Calculated properties

the reaction CH3NH2* → CH3* + NH2* on Si-terminated MnP-type RhSi(011) (axes b < a < c) / harmonic transition-state theory on RPBE//rev-vdW-DF2 / 200 °C forward rate constant, log10(k/s⁻¹) -5.7 / 300 °C forward rate constant, log10(k/s⁻¹) -2.4 / 400 °C forward rate constant, log10(k/s⁻¹) 0.0 / log10(k_rev/s⁻¹) at 300 °C, per site at unit coverages -11.4 / log10 of the reaction probability per incident gas molecule at 300 °C -12.6
otherwise clean Si(001)-2×1 with an in-plane strain of −3.0%, reaction PH2* → PH* + H* (decomposition of an adsorbed fragment; the group's H moves to a surface Si atom that is two bonds from its site, and its P atom bonds to a surface Si atom that is two bonds from its site) at the two atoms of one dimer (Si-PH2 and Si-H), 2.22 nm² cell / transition-state theory on r2SCAN+rVV10 (remark: this method missed its lab check on barriers; a bare dimer is flat rather than buckled in some state) / log10[k(400 °C)/s⁻¹] 6.8 / log10[k(600 °C)/s⁻¹] 8.2 / log10[k(800 °C)/s⁻¹] 9.0 / log10[k(1000 °C)/s⁻¹] 9.6
monoclinic Hf0.5Zr0.5O2 (P21/c) with uncompensated O vacancies on 3.12% of O sites, clamped to the polar phase's (001) plane at 0% biaxial strain, in its own lowest orientation, one quasi-random Hf16Zr16O62 cell / PBEsol (remark: not checked against measurements) / ⟨ε^S⟩, static relative permittivity 19.8 / static ε_zz at fixed strain, z along the film normal, the long axis along z and the twofold axis normal to z 16.4 / ε_∞ (mean) 5.68 / smallest principal component of the clamped static dielectric tensor 16.2 / intermediate principal static κ at fixed strain 20.8 / maximum principal value of the clamped static dielectric tensor (constant strain) 22.4
V3CP [Cmcm], r2SCAN structure, axes a < c < b / LAK / ρλ along the a axis at constant λ 10.5 ×10⁻¹⁶ Ω m² / b-axis ρ₀λ figure of merit in the constant-mean-free-path approximation 20.9 ×10⁻¹⁶ Ω m² / (ρ₀λ)_c, constant mean free path 8.46 ×10⁻¹⁶ Ω m² / ρ·λ (constant-MFP model, with ρ taken as 3/Tr σ) 11.5 ×10⁻¹⁶ Ω m²
SiC [P63mc], basal 30° Shockley partial, 4H polytype, Burgers vector 1/3⟨1-100⟩, line along ⟨11-20⟩, glide plane (0001), core structure: shuffle set, without the glide set's core column, dipole array with cores 17 Å apart / dielectric-dependent r2SCAN hybrid on r2SCAN geometries (remark: not checked against measurements; the cell has little or no gap, so it may not be converged) / average line energy of the C- and Si-terminated dislocation cores, sum of core, elastic strain and fault terms 1.956 eV/Å
InGaZnO4 (amorphous), O atom (neighbours Ga at 1.85 Å (which has 4 O), Zn at 1.95 Å (4 O), Zn at 2.09 Å (4 O); H at 1.96 Å; 1.96 Å from the defect) at interstitial H (charge 0; as H on metal; nearest metals Zn at 1.7 Å, Ga at 2.4 Å, In at 2.7 Å, Zn at 2.8 Å and Ga at 2.9 Å) / LAK on r2SCAN geometries (remark: a learned potential made the glass; the structure isn't a minimum in HSE06; this form is never the stable one in HSE06) / isotropic ¹⁷O hyperfine constant a_iso -73.0 MHz / smallest-magnitude principal value of the ¹⁷O hyperfine tensor -49.0 MHz / ¹⁷O HFC tensor principal value of intermediate magnitude -49.0 MHz / principal value of A(¹⁷O) with the largest magnitude -122 MHz
the reaction CCHOH* + O* → CCHO* + OH* on Ru(0001) / r2SCAN+rVV10//rev-vdW-DF2 (remark: the same calculation in rev-vdW-DF2 missed its lab check; the top lies below the separated reactants or products) / activation energy relative to the separately adsorbed reactants 0.53 eV
Ta solute at a symmetric Σ11 (332)/[1-10] tilt boundary in BCC Mo, substituting for Mo, 4.3 solute atoms per nm² / r2SCAN / nearest-neighbor Ta-Mo distance (shortest) 2.66 Å / Q_Bader of solute Ta 0.66 e / increase in normal expansion over the pure, solute-free grain boundary 0.01 Å
monoclinic Al7GaN8 [#8], beryllium replacing gallium (Be(Ga)), an ordered alloy / HSE06 / nearest-neighbour Be–N distance, charge state 0 1.72 Å / Be off-site displacement, q = 0 0.40 Å / nearest-neighbour Be–N distance, charge state -1 1.83 Å / Be off-site displacement, q = -1 0.02 Å
gaseous SiHBr, name: bromosilylene / ωB97X-D3(BJ) / Si–H distance 1.519 Å / Si–Br distance 2.235 Å / Br–Si–H interatomic angle 94 °
α-cristobalite SiO2(101) with 4.9 single silanols per nm², C atom (in C13H17Hf; bonded to 3 H and C; one of 2 alike) of the adsorbed product of the step O-H* + Hf(MeCp)2Me(OMe) → O-Hf(MeCp)2Me* + MeOH, coverage 0.61 per nm² / PBEsol ΔSCF on r2SCAN+rVV10 geometries (remark: not checked against measurements; the product may have lower forms) / core-level C 1s binding-energy shift (relative to C bonded to 3 H and C in gaseous Hf(MeCp)2Me(OMe)) -0.33 eV
hexagonal gallium nitride, vacant gallium site (Va(Ga)), in its lowest form at each charge / HSE06 (remark: the spin is unsure; not checked against measurements) / Ω_rel for q = +1 with E_F at the valence-band maximum 7.0 Å3 / V_rel (q = +1, E_F = CBM) 13.1 Å3 / strain derivative of the defect formation energy, dE_f/dε, for biaxial tension in the (001) plane, q = +1, E_F at the VBM -148 meV/% / slope of defect formation energy vs. tensile strain, uniaxial stress along [100], charge +1, Fermi level at the valence band edge -50 meV/%
Au2ScAl [Fm-3m], r2SCAN structure / PBEsol / product of bulk resistivity and electron mean free path, ρ₀λ, for constant mean free path 10.2 ×10⁻¹⁶ Ω m²
amorphous 1:2:1 indium-gallium-zinc oxide, O atom (bonded to 3 Ga; 2.86 Å from the defect) at an O vacancy (charge +2; the missing O was bonded to 3 Ga; nearest metals Ga at 2.5 Å, Ga at 2.7 Å, Ga at 3.3 Å, Zn at 3.3 Å and Zn at 3.4 Å) / r2SCAN (remark: not checked against measurements; a learned potential made the glass; includes a lasting rearrangement of the glass; without the cell's charged background, about 0.2 eV higher per unit of positive charge; with the core hole its sign may differ) / initial-state O 1s core-level binding energy shift relative to the O average in the defect-free film 0.22 eV / initial-state chemical shift of the O 1s XPS binding energy from the same atom's defect-free value -0.05 eV
Br loss from InBr2⁺ to give InBr⁺ in the gas phase / ωB97M-V//ωB97X-D3(BJ) (remark: not checked against measurements) / 0 K dissociation energy 2.80 eV
single Au adatom on θ-TaN(0001), with a full layer of NH in the places of the next N, unreacted with the surface / PBEsol (remark: the same calculation in r2SCAN+rVV10 missed its lab check; an idealized termination) / adatom binding energy E_b, free-atom reference (positive = bound) 1.36 eV